DFT results

When a surface Hf atom (bonded to 5 O and N; 1.3 Å below the surface's top heavy atom; one of 4 alike) of aminated (001) surface of monoclinic HfO2 with 3.8 bridging NH2 and 3.8 bridging OH groups per nm² is calculated with r²SCAN+rVV10 (remark: the surface is metastable, as it has a lower form), the shortest bond length Hf-O is 1.98 Å, the longest bond length Hf-O is 2.20 Å and the bond length Hf-N is 2.20 Å.